Computed values

*CH₃CHCH → *CH₃CCH + *H on the Al/Rh-terminated RhAl(110) facet by rev-vdW-DF2 (remark: not checked against measurements) => reaction energy (each species adsorbed separately) -0.43 eV
elementary step Al(CH₃)Cl₂* + * → AlCl₂* + CH₃* on Mo(111) by RPBE//rev-vdW-DF2 (remark: this method puts whole depositions too far uphill) => reaction energy (each species adsorbed separately) 0.14 eV
otherwise clean Si(001)-2×1, with one C atom just under the site, reaction SiH2* → SiH* + H* (decomposition of an adsorbed fragment; the group's H moves to a surface Si atom that is bonded to its site) bridging neighbouring atoms of two dimers in one row (Si and Si), 2.36 nm² cell by RPBE//r2SCAN+rVV10 (remark: not checked against measurements; a state with two lone dangling bonds may have a lower, spin-polarized form) => reaction energy -0.23 eV
pristine Cu(111), reaction [C6H6N]* + TaCl5 → Cl* + [C6H6N]TaCl4 at a full inhibitor layer of aniline (bound by aniline → C6H6N* + ½ H2; 5.4 per nm²), less one molecule per cell,, lateral cell area: 1.48 nm² by optB88-vdW//r2SCAN+rVV10 (remark: not checked against measurements) => reaction energy (from the separated reactants to the separated products) -0.67 eV
reaction Ti(N(CH3)2)(NH2)(Cp)* → Ti(N(CH3)2)(Cp)* + NH2* on N/Ti-terminated TiN(100) by RPBE//rev-vdW-DF2 (remark: this method puts whole depositions too far uphill) => reaction energy (each species adsorbed separately) 0.88 eV
BHCl₂* → BHCl* + Cl* on Rh(211) by rev-vdW-DF2 (remark: not checked against measurements) => reaction energy (each species adsorbed separately) -1.03 eV
the reaction Zn(hfac)* → Zn* + hfac* on Ru(0001), hfac: hexafluoroacetylacetonate by optB88-vdW//rev-vdW-DF2 (remark: this method puts whole depositions too far uphill) => reaction energy (each species adsorbed separately) -0.09 eV
a-HfO₂ slab with 6.7 surface OH per nm², reaction O-[C6H11]* + Ru(EtCp)2 → O-Ru(EtCp)* + [C6H11]EtCp (Ru(EtCp)2 = bis(ethylcyclopentadienyl)ruthenium) at a full inhibitor layer of 3-hexyne (bound by hexyne + H* → C6H11*; 2.5 per nm²), lateral cell area: 1.19 nm² by optB88-vdW//r2SCAN+rVV10 (remark: not checked against measurements; one patch of a glass that a learned potential made) => reaction energy (from the separated reactants to the adsorbed products) 1.02 eV
CH₃F* → CH₃* + F* on Ir(111) by RPBE//rev-vdW-DF2 (remark: not checked against measurements) => reaction energy (each species adsorbed separately) -0.18 eV
reaction SiI* + H* → HI* + Si* on Si-terminated TiSi(210) (axes b < c < a) by r2SCAN+rVV10//rev-vdW-DF2 (remark: not checked against measurements) => reaction energy (each species adsorbed separately) 0.92 eV
CCCH₂CH(O)O* → CCCHCH(O)O* + H* on W(110) by r2SCAN+rVV10//rev-vdW-DF2 (remark: not checked against measurements) => reaction energy (each species adsorbed separately) 0.01 eV
otherwise H-terminated Si(001)-(2×1), reaction Cl* + H* → HCl(g) (recombinative desorption) at facing atoms of two dimer rows (Ge-Cl and Ge-H), 2.36 nm² slab cell by r2SCAN+rVV10 (remark: not checked against measurements; a state with two lone dangling bonds may have a lower, spin-polarized form) => reaction energy (to the separated products) 2.44 eV
*SiCl₃N(C(CH₃)(NCH₃))(CH₃) → *Me-amd + *SiCl₃ on CoSi(100) (Co/Si-term.), Me-amd: N,N'-dimethylacetamidinate by optB88-vdW//rev-vdW-DF2 (remark: not checked against measurements; a lower, chelated state may have been missed) => reaction energy (each species adsorbed separately) -1.59 eV
FSG (SiOF) with 7 at.% F (modeled as Si₃₆F₈O₆₈), reaction Si-F + NH3 → Si-NH2 + HF of one molecule with one Si-F bond, arithmetic mean across 3 typical bonds by r2SCAN on r2SCAN+rVV10 geometries (remark: the same calculation in r2SCAN+rVV10 missed its lab check on reaction energies; the glass is a bond-switching model) => reaction energy (from the free gas and the empty glass, with the by-product removed to the gas, negative if favourable) 0.87 eV
elementary step Ta(CH₃)₃Cl₂* + Al(CH₃)₂* → Ta(CH₃)₃Cl* + Al(CH₃)₂Cl* on Al-terminated Al₃Ta(110) by r2SCAN+rVV10//rev-vdW-DF2 (remark: this method puts whole depositions too far uphill; an adsorbed state has a lower form, perhaps behind a barrier) => reaction energy (each species adsorbed separately) -2.38 eV
elementary step NbBr₅* + SiI₃* → NbBr₄* + SiBrI₃* on Si-terminated NbSi₂(10-12) by r2SCAN+rVV10//rev-vdW-DF2 (remark: this method puts whole depositions too far uphill) => reaction energy (each species adsorbed separately) 0.50 eV
NH₂/NH-terminated amorphous Si₃N₄ (4.3 NH₂/nm², 4.3 NH/nm²), reaction [C5H7O2]* + RuCpEt(CO)2 → [C5H7O2]Ru(C5H5)Et(CO)* + CO (RuCpEt(CO)2 = dicarbonyl(cyclopentadienyl)(ethyl)ruthenium) at a full inhibitor layer of acetylacetone (enol) (bound by Hacac + NH2* → C5H7O2* + NH3; 3.4 per nm²), less one molecule per cell,, lateral cell area: 1.16 nm² by HSE06-D3(BJ)//r2SCAN+rVV10 (remark: not checked against measurements; its edge-sharing tetrahedra may be unusually reactive; one patch of a glass that a learned potential made; the separated products may be too high; the slab has a lower form) => reaction energy (from the separated reactants to the separated products) 1.09 eV
*CH₂CC → *CHCC + *H on the Al/Ni-terminated NiAl(110) facet by r2SCAN+rVV10//rev-vdW-DF2 (remark: not checked against measurements) => reaction energy (each species adsorbed separately) 0.28 eV
elementary step Hf(NH)Br₂* → HfBr₂* + NH* on HfN(100) with mixed Hf/N termination by optB88-vdW//rev-vdW-DF2 (remark: this method puts whole depositions too far uphill; the program warned about an electronic state) => reaction energy (each species adsorbed separately) 1.41 eV
H atom transfer from adsorbed SiHCl₂ to the Si-terminated C54-TiSi₂(111) surface, leaving SiCl₂* by optB88-vdW//rev-vdW-DF2 (remark: not checked against measurements) => reaction energy (each species adsorbed separately) -0.07 eV
amorphous Al₂O₃ slab terminated by 7.2 F per nm², reaction MoF6 → MoF5* + F*, lateral cell area: 1.11 nm² by HSE06-D3(BJ)//r2SCAN+rVV10 (remark: not checked against measurements; one patch of a glass that a learned potential made; the slab has a lower form) => reaction energy (from the separated reactants to the adsorbed products) -2.06 eV
otherwise clean Ge(001)-2×1 with an in-plane strain of +1.5%, reaction H* + H* → H2(g) (recombinative desorption) at the two atoms of one dimer (Ge-H and Ge-H), 2.64 nm² slab cell by r2SCAN+rVV10 (remark: not checked against measurements) => reaction energy (to the separated products) 1.25 eV, reaction energy (to the adsorbed products, before desorption) 1.19 eV, desorption energy of the gaseous product 0.06 eV
*SiHCH₃ → *SiCH₃ + *H on Mo₃Si(110) (Si-terminated) by rev-vdW-DF2 (remark: not checked against measurements) => reaction energy (each species adsorbed separately) 0.25 eV
the reaction CH3I* → CH3* + I* on Si-terminated tetragonal MoSi2(112) by rev-vdW-DF2 (remark: not checked against measurements) => reaction energy (each species adsorbed separately) -2.10 eV